substitutional S at the Si site 1.6 Å below the Ni/Si-terminated NiSi(010) surface, indexed with b < a < c
functional: BEEF-vdW on rescaled rev-vdW-DF2 geometries
remark: the same calculation in rev-vdW-DF2 missed its lab check on pure metals; metastable, as the impurity lies lower away from the site
substitution energy (S taken from gaseous H2S minus H2, Si returned to solid Si): 0.92 eV
segregation energy (from the like site 5.0 Å deep, negative if this site is favored): -0.15 eV

Pd in place of one Ti atom in the top plane of the Si/Ti-terminated C54-TiSi2(131) surface, axes a < b < c
functional: BEEF-vdW on rescaled rev-vdW-DF2 geometries
remark: the same calculation in rev-vdW-DF2 missed its lab check on pure metals
substitution energy (Pd taken from solid Pd, Ti returned to solid Ti): -0.42 eV
segregation energy (from the like site 4.6 Å deep, negative if this site is favored): -1.69 eV

Cu on one Ti site 4.2 Å below the TiN(100) surface
functional: BEEF-vdW on rescaled rev-vdW-DF2 geometries
remark: the same calculation in rev-vdW-DF2 missed its lab check on pure metals
substitution energy (Cu taken from solid Cu, Ti returned to solid Ti): 4.52 eV

substitutional C at the Ti site 5.1 Å below the Si/Ti-terminated TiSi(210) surface, axis convention b < c < a, C does not stay on the substitutional site
functional: RPBE on rescaled rev-vdW-DF2 geometries
remark: the same calculation in rev-vdW-DF2 missed its lab check on pure metals
substitution energy (C taken from gaseous CH4 minus 2 H2, Ti returned to solid Ti): 5.90 eV

In in place of one Mo atom 4.6 Å below the Si-terminated hexagonal MoSi2(10-11) surface
functional: r²SCAN+rVV10 on rescaled rev-vdW-DF2 geometries
remark: the same calculation in rev-vdW-DF2 missed its lab check on pure metals
substitution energy (In taken from gaseous InH3 minus 3/2 H2, Mo returned to solid Mo): 2.79 eV

one S atom filling a monovacancy 0.7 Å beneath the Mo(111) surface, relaxed S position: off-site
functional: BEEF-vdW on rescaled rev-vdW-DF2 geometries
remark: the same calculation in rev-vdW-DF2 missed its lab check on pure metals
substitution energy (S taken from gaseous H2S minus H2, Mo returned to solid Mo): -1.30 eV
segregation energy (from the like site 5.2 Å deep, negative if this site is favored): -2.94 eV

In in place of one Ni atom 3.4 Å below the ferromagnetic Ni(100) surface
functional: BEEF-vdW on rescaled rev-vdW-DF2 geometries
remark: the same calculation in rev-vdW-DF2 missed its lab check on pure metals
substitution energy (In taken from gaseous InH3 minus 3/2 H2, Ni returned to ferromagnetic solid Ni): -1.72 eV
segregation energy (from the like site 5.2 Å deep, negative if this site is favored): 0.01 eV

H replacing one Ni atom at a depth of 4.4 Å in Ni-terminated δ-Ni₂Si(100), b < a < c setting, H off-centre in the vacancy, vacancy formation included
functional: RPBE on rescaled rev-vdW-DF2 geometries
remark: the same calculation in rev-vdW-DF2 missed its lab check on pure metals; the clean slab may be magnetic
substitution energy (H taken from gaseous ½ H2, Ni returned to ferromagnetic solid Ni): 1.85 eV

single Ru-for-Ta substitution 3.3 Å deep in the N-terminated ε-TaN(101̄1) slab
functional: RPBE on rescaled rev-vdW-DF2 geometries
remark: the same calculation in rev-vdW-DF2 missed its lab check on pure metals
substitution energy (Ru taken from solid Ru, Ta returned to solid Ta): 2.85 eV

Mn-doped stepped Ru(101̄5) (one dopant atom on the Ru site 2.3 Å below the surface)
functional: BEEF-vdW on rescaled rev-vdW-DF2 geometries
remark: the same calculation in rev-vdW-DF2 missed its lab check on pure metals; its moment differs between functionals, so its structure may too
substitution energy (Mn taken from a free Mn atom, Ru returned to solid Ru): -3.56 eV
segregation energy (from the like site 3.9 Å deep, negative if this site is favored): -0.23 eV

substitutional Ge at the Ti site 0.2 Å below the Si/Ti-terminated Ti₅Si₃(0001) surface
functional: rev-vdW-DF2
remark: this method missed its lab check on pure metals; a whole plane shifted sideways, so it may depend on the slab's size
substitution energy (Ge taken from solid Ge, Ti returned to solid Ti): 0.20 eV
segregation energy (from the like site 5.1 Å deep, negative if this site is favored): -2.08 eV